HSE06 predicts that cubic KCsSiH6(110) (F-43m, #216) (8.6 Å film) has a calculated band gap E_g of 3.09 eV.